r2SCAN predicts that the (112) surface of YNi2Si2 in I4/mmm (no spin) has a surface energy γ of 1.8 J/m2.
r²SCAN, for the best-conducting or the mean polarisation gives Ag3Br in I4/mmm, no. 139 an Epl of the lowest plasmon mode (best-conducting or average polarization) of 1.76 eV.